| crystal | symmetry | theory | elastic stiffness C45 [GPa] | elastic stiffness C46 [GPa] | elastic stiffness C56 [GPa] |
|---|---|---|---|---|---|
| In$_{4}$Sn$_{3}$O$_{12}$ | P1, #1 | r2SCAN meta-GGA | -14.5 | -4.1 | -3.8 |